Simulation summary

Sc2FeH2 (I4/mmm) | PBE | max. atomic moment 1.11 μ_B | magnetisation μ0M 0.00 T | spin polarization ratio at the Fermi energy (absolute value) 0.0 % | energy change from FM to the most stable non-FM ordering -8 meV per magnetic atom
K2ZnPdF6 (P4/mmm) | r2SCAN | max. atomic moment 1.20 μ_B | magnetisation μ0M 0.00 T | energy change from FM to the most stable non-FM ordering -371 meV per magnetic atom
V2O3 (Pbcn) | r2SCAN+U (remark: the magnetic order is undecided) | max. atomic moment 1.55 μ_B | magnetisation μ0M 0.95 T | energy change from FM to the most stable non-FM ordering -0.1 meV per magnetic atom; vs measured: V2O3 (monoclinic, C2/c): ordered moment = 1.2 μB (for V, low-temperature insulating phase)
Na2BaVSe4 (P-421c) | r2SCAN | max. atomic moment 1.00 μ_B | magnetisation μ0M 0.05 T | spin polarization ratio at the Fermi energy (absolute value) 100 % | energy change from FM to the most stable non-FM ordering 0.0 meV per magnetic atom